Calculated properties

HSE06 run on alpha-Ga₂O₃ [R-3c], P_{O} center, defect charge of -1 finished: separation between the phosphorus atom and each of its 2 nearest gallium atoms = 2.15 Å, stretching force constant between phosphorus and each of its 2 nearest gallium atoms = 16.1 eV/Å², distance from P to each of its 3rd to 4th closest Ga neighbors = 2.21 Å, P–Ga stretching force constant for the 3rd to 4th nearest Ga atoms = 12.7 eV/Å²
PBEsol run on zinc-blende GaAs [F-43m], interstitial P, charge +1 (remark: from a small supercell, whose images affect the defect strongly) finished: nearest-neighbor P–Ga distance = 2.26 Å, P–Ga stretching force constant for the nearest Ga atom = 10.8 eV/Å², separation between the phosphorus atom and each of its 2 nearest arsenic atoms = 2.34 Å, stretching force constant between phosphorus and each of its 2 nearest arsenic atoms = 7.4 eV/Å², d(P–Ga) for the 2nd–3rd nearest Ga atoms = 2.94 Å, radial force constant k_r between P and each of the 2nd to 3rd closest neighbouring Ga atoms = 1.1 eV/Å²